DFT results

formula & symmetry & method & remark & top optical phonon [cm-1] \\
\hline
HfTiCu & P4/nmm, no. 129 & HSE06 & without LO-TO splitting & 306 \\